First-principles data

Formula & System & Method & Remark & Result \\
\hline
rutile-based superlattice of TiO$_2$ and HfO$_2$ layered parallel to the (100) plane & 1 and 1 cation planes in turn, stress-free, space group Cmm2 & r²SCAN+rVV10 & not checked against measurements & mean bond length of Hf 2.071 Å; shortest bond of Hf 2.059 Å; effective coordination number of Hf 6; largest displacement of Hf from its ideal site 0.01 Å; mean bond length of Ti 1.934 Å; shortest bond of Ti 1.853 Å \\
90° head-to-tail DW on (011) in o-HfO$_2$ (Pca2_1) & a twin that exchanges b and c, by the operation (-a,c,b) & r²SCAN+rVV10 & - & mean bond length of Hf (inside a domain) 2.143 Å; mean bond length of Hf (at the wall) 2.160 Å; mean bond length of Hf (at the moving wall's transition state) 2.171 Å \\
the head-to-tail 90° domain wall on (101) in polar orthorhombic (Pca21) Hf0.5Zr0.5O2 & a twin that exchanges a and c, by the operation (c,-b,a), cations ordered in planes that alternate along b & r²SCAN+rVV10 & - & mean bond length of Hf (inside a domain) 2.144 Å; mean bond length of Zr (inside a domain) 2.160 Å; mean bond length of Zr (at the wall) 2.173 Å; mean bond length of Hf (at the wall) 2.134 Å; mean bond length of Zr (at the moving wall's transition state) 2.171 Å; mean bond length of Hf (at the moving wall's transition state) 2.187 Å \\
(010) 180° DW in polar Pca21-phase Hf$_{0.958}$Si$_{0.042}$O$_2$ & tetragonal order parameter not reversed, polar layers in phase, one randomly generated arrangement with 216 sites & r²SCAN+rVV10 & - & mean bond length of Hf (inside a domain) 2.142 Å; mean bond length of Si (inside a domain) 1.847 Å; mean bond length of Hf (at the wall) 2.175 Å \\